At the optB88-vdW//rev-vdW-DF2 level, the reaction Pt(CH3)2* → Pt(CH3)* + CH3* on Pt(111) (remark: this method puts whole depositions too far uphill) shows a reaction energy (each species adsorbed separately) of -0.01 eV. According to HSE06 on r2SCAN+rVV10 geometries, layered hexagonal phase of ZnO with a magnesium cation fraction of 16.7%, constrained to stay flat (epitaxial constraint: wurtzite-phase (0001), biaxial strain -1%, single quasirandom configuration, Zn$_{40}$Mg$_8$O$_{48}$) (remark: not checked against measurements) has a highest filled level relative to the wurtzite film's (aligned at the anions) of 0.10 eV and a lowest empty level relative to the wurtzite film's (aligned at the anions) of 0.47 eV. According to LAK, cubic intermetallic Li$_2$PdAl in #216 (remark: not checked against measurements) has a Fermi surface area summed over both spins of 37.3 Å⁻², a mean Fermi velocity of 9.90 ×10⁵ m/s and a density of states at the Fermi level of 0.344 states/(eV atom). At the r2SCAN+rVV10 on rescaled rev-vdW-DF2 geometries level, one Al atom filling a single Co vacancy 1.9 Å beneath the Co/Si-terminated (110) facet of CoSi$_2$ (remark: the same calculation in rev-vdW-DF2 missed its lab check on pure metals; metastable, as the impurity lies lower away from the site) shows a substitution energy (Al taken from solid Al, Co returned to ferromagnetic solid Co) of 2.23 eV and a segregation energy (from the like site 3.8 Å deep, negative if this site is favored) of -0.11 eV. According to B2GP-PLYP-D3(BJ)//ωB97X-D3(BJ), the gas-phase dissociative electron attachment e⁻ + InF3(PMe3) → InF3⁻ + PMe3 (remark: not checked against measurements) has a thermochemical threshold energy at 0 K of -0.75 eV. According to scalar-relativistic r2SCAN, the Si + Co system (two neutral atoms in free space) (lowest state identified, spin-unrestricted SCF) has an expectation value of S² (1.8 Å apart) of 1.08 and an expectation value of S² (2 Å apart) of 1.49. According to r2SCAN with a full core hole, an O atom (neighbours Ga at 1.82 Å (which has 5 O), Ga at 1.84 Å (4 O), Ga at 1.89 Å (4 O); 3.07 Å from the defect) at an O vacancy (charge +2; the missing O was bonded to 3 Ga; nearest metals Ga at 2.2 Å, Ga at 2.4 Å, Ga at 2.7 Å, Ga at 3.4 Å and Ga at 3.5 Å) in a-Ga$_2$O$_3$ (remark: such values missed their lab check; a learned potential made the glass) has a shift of the onset of the O K-edge absorption (relative to the same atom without the defect) of -0.15 eV and a shift of the centroid of the O K-edge absorption (relative to the same atom without the defect) of -0.03 eV. At the DFT-HSE06 level, a Si atom (bonded to 4 O at 1.58 to 1.83 Å; 0.0 Å from the defect's centre; 4.3 Å into the amorphous SiO2 from the interface) at a Si dangling bond (backed by three O) (charge +1; 4.3 Å into the amorphous SiO2 from the interface) in a stack of SiO2 on Si(001) (model 4) (remark: one small model of the interface) shows an intrinsic-atomic-orbital (IAO) charge of Si (ground state) of 1.85 e.